Computed values

- amorphous SiO2 with 4.1 OH per nm², reaction O-H* + O-InEt2* → (O)2InEt* + C2H6 (later ligand exchange; following O-H* + InEt3 → O-InEt2* + C2H6; the grafted In is bonded to one O and one OH of the surface), 1.45 nm² cell: r2SCAN+rVV10 (remark: not checked against measurements; one patch of a glass that a learned potential made) reaction energy (to the separated products) 0.09 eV, reaction energy (to the separated products, at the best site found) -0.01 eV, reaction energy (to the adsorbed products, before desorption) -0.23 eV, desorption energy of the gaseous product 0.32 eV
- 2×1-reconstructed Ge(001), otherwise H-terminated, reaction Ga(CH3)2* + H* → GaCH3* + CH4(g) (elimination from an adsorbed fragment; the group's CH3 leaves with the other site's H) at the two atoms of one dimer (Ge-Ga(CH3)2 and Ge-H), cell cross-section 2.56 nm² parallel to the surface: HSE06-D3(BJ)//r2SCAN+rVV10 (remark: not checked against measurements) reaction energy (to the separated products) 0.69 eV, reaction energy (to the adsorbed products, before desorption) 0.51 eV, desorption energy of the gaseous product 0.19 eV
- the reaction AlH(CH3)2I* + Cu* → AlH(CH3)I* + Cu(CH3)* on Al/Cu-terminated θ-CuAl2(101): RPBE//rev-vdW-DF2 (remark: this method puts whole depositions too far uphill; a bond is so stretched that an adsorbate may be little more than its pieces) reaction energy (each species adsorbed separately) 0.36 eV
- loss of one H atom from adsorbed HCHO to the Ir(100) surface, leaving HCO* and H*: r2SCAN+rVV10//rev-vdW-DF2 (remark: not checked against measurements) reaction energy (each species adsorbed separately) -0.81 eV
- a-Al₃O₃N, reaction Al-O + H2 → Al-H + H-O of one molecule with one Al-O bond, at one 1.78 Å bond picked for a low product, with the attacked Al bonded to 4 O and 1 N, and the leaving O to 3 Al at angles of 131° and 134° to the bond: rev-vdW-DF2 on r2SCAN+rVV10 geometries (remark: the same calculation in r2SCAN+rVV10 missed its lab check on reaction energies; a learned potential made the glass; other bonds change too; the search is unsure in glasses with a metal; the attacked bond doesn't fully break) reaction energy (from the free gas and the empty glass, negative if favourable) 0.43 eV
- elementary step *SiHC(CH₃)(NCH₃)₂ → *SiC(CH₃)(NCH₃)₂ + *H on the Ni/Si-terminated (010) facet of NiSi in the cell setting with b < a < c: r2SCAN+rVV10//rev-vdW-DF2 (remark: not checked against measurements; the surface itself rearranges; a pose that displaces a surface atom is lower) reaction energy (each species adsorbed separately) -0.15 eV
- the reaction H2O2* → 2 OH* on Pt(111): r2SCAN+rVV10//rev-vdW-DF2 (remark: not checked against measurements) reaction energy (each species adsorbed separately) -1.94 eV
- the reaction CHCC(O)CHCHCC* → CCCHCHCO* + CHC* on Rh(100): rev-vdW-DF2 (remark: not checked against measurements) reaction energy (each species adsorbed separately) -0.63 eV
- Ru(C₂H₅)Cl(CO)₃(ads) → Ru(C₂H₄)Cl(CO)₃(ads) + H(ads) on RuAl(110) with mixed Al/Ru termination: optB88-vdW//rev-vdW-DF2 (remark: this method puts whole depositions too far uphill; a ligand is bound by another atom than usual) reaction energy (each species adsorbed separately) -0.31 eV
- Si(111) capped by a monolayer of Cl, one on each topmost Si, etch step (*Si)3SiCl + F(g) → Si-F-Si, with the radical bridging the two atoms whose bond has parted (F• breaking the Si-Si back bond), simulation cell with a 1.15 nm² cross-section parallel to the surface: rev-vdW-DF2//r2SCAN+rVV10 (remark: not checked against measurements; its electronic state is in doubt) reaction energy (from the separated reactants to the product) -2.62 eV
- the reaction AlF2* → AlF* + F* on Al-terminated NiAl(100): r2SCAN+rVV10//rev-vdW-DF2 (remark: this method puts whole depositions too far uphill) reaction energy (each species adsorbed separately) -0.34 eV
- H loss from SiH₂Cl₂* to give SiHCl₂* and H* on the Si-terminated (101̄2) facet of TaSi₂ already carrying 7.9 Br adatoms per nm², 1.53 nm² of surface per periodic cell: RPBE//rev-vdW-DF2 (remark: not checked against measurements; the surface itself rearranges; an adsorbed state may be short-lived; it may split as it lands; the layer rearranges into a higher form than its reference, and a lower one may exist; the layer has a lower arrangement that the search missed; may include a further rebuilding of the surface) reaction energy (each species adsorbed separately) 1.48 eV
- the reaction CHNH2* → CNH2* + H* on Al-terminated Ni2Al3(10-11): optB88-vdW//rev-vdW-DF2 (remark: not checked against measurements) reaction energy (each species adsorbed separately) 0.04 eV
- reaction CHCHC* → CHC* + CH* on Al-terminated D0₂₃-ZrAl₃(110): optB88-vdW//rev-vdW-DF2 (remark: not checked against measurements) reaction energy (each species adsorbed separately) 0.48 eV
- fluorosilicate glass (SiOF) with 7% F (modelled as Si36F8O68), reaction Si-O + HBr → Si-Br + H-O of one molecule with one Si-O bond, at one 1.62 Å bond picked for a low transition state, with the attacked Si bonded to 1 F and 3 O, and the leaving O to 2 Si at an angle of 133° to the bond: r2SCAN+rVV10 (remark: this method missed its lab check on reaction energies; the glass is a bond-switching model) reaction energy (from the free gas and the empty glass, negative if favourable) 0.15 eV
- hydroxylated α-Al₂O₃(11̄02) with surface densities of 4.1 nm⁻² terminal OH and 4.1 nm⁻² bridging OH, etch step *Al + *OH + HCl(g) → *Al-Cl + H2O(g) (HCl turning OH into H2O), computational cell spanning 1.22 nm² in the surface plane: HSE06-D3(BJ)//r2SCAN+rVV10 (remark: not checked against measurements) reaction energy (from the separated reactants to the separated products) -0.13 eV, reaction energy (from the separated reactants to the separated products, at the best site found) -0.47 eV, reaction energy (from the separated reactants to the adsorbed products, before desorption) -1.71 eV
- β-Si₃N₄(0001) surface with 6.0 NH₂/nm² and 6.0 NH/nm², reaction N-SiH2Cl* + N → N-SiHCl* + NH (hydrogen abstraction by a radical; following N-H* + SiH2Cl2 → N-SiH2Cl* + HCl; the grafted Si is bonded to one NH of the surface), calculated in a cell of 1.50 square nanometers: RPBE//r2SCAN+rVV10 (remark: not checked against measurements) reaction energy (from the separated reactants to the separated products) 0.04 eV, reaction energy (from the separated reactants to the adsorbed products, before desorption) 0.06 eV, desorption energy of the gaseous product -0.02 eV
- otherwise adsorbate-free Si₀.₅Ge₀.₅(001) 2×1 surface, epitaxially strained to Si (−2.0%), reaction SbH* → Sb* + H* (decomposition of an adsorbed fragment; the group's H moves to a surface Ge atom that is bonded to its site) bridging neighbouring atoms of two dimers in one row (Si and Si), cell cross-section 2.36 nm² parallel to the surface: rev-vdW-DF2//r2SCAN+rVV10 (remark: not checked against measurements; one random arrangement of the alloy; the reference surface relaxed to a lower form) reaction energy 0.04 eV, reaction energy (to the product, at the best site found) -0.29 eV
- SiCl₂N(CH₃)₂* → SiClN(CH₃)₂* + Cl* on the Si-terminated Mo₅Si₃(110) surface: r2SCAN+rVV10//rev-vdW-DF2 (remark: not checked against measurements) reaction energy (each species adsorbed separately) -0.50 eV
- amorphous SiO₂ containing one OH for every six silicon atoms (simulated as Si₃₆O₇₅H₆), reaction Si-O + H2S → Si-SH + H-O of one molecule with one Si-O bond, min. found across such bonds: PBE0-D3(BJ) on r2SCAN+rVV10 geometries (remark: the same calculation in r2SCAN+rVV10 missed its lab check on reaction energies; the glass is a bond-switching model) reaction energy (from the free gas and the empty glass, negative if favourable) 0.10 eV
- reaction Ni(CH2CHCH2)(Cp)* → Ni(Cp)* + CH2CHCH2* on Si-terminated NiSi2(111) precovered with 15.6 Ni per nm², 1.15 nm² of surface per periodic cell: RPBE//rev-vdW-DF2 (remark: this method puts whole depositions too far uphill) reaction energy (each species adsorbed separately) -0.81 eV
- reaction Al(Me-amd)(C2H5)2* → Al(C2H5)2* + Me-amd* on Al/Cu-terminated η2-CuAl(001) (axes b < c < a), Me-amd: N,N'-dimethylacetamidinate: r2SCAN+rVV10//rev-vdW-DF2 (remark: this method puts whole depositions too far uphill) reaction energy (each species adsorbed separately) -0.35 eV
- bond cleavage in NH₃* to yield NH₂* and H* on Ru(101̄5) with an acetylacetonate adlayer of 1.8 ligands nm⁻², 1.69 nm² cell, acac: acetylacetonate: r2SCAN+rVV10//rev-vdW-DF2 (remark: not checked against measurements) reaction energy (each species adsorbed separately) -0.43 eV
- the reaction cyclo[CH(SiCl3)CHCHCHCH]* → (Cp)* + SiCl3* on Si/Ti-terminated Ti5Si3(0001): RPBE//rev-vdW-DF2 (remark: not checked against measurements; the program warned about an electronic state) reaction energy (each species adsorbed separately) -2.10 eV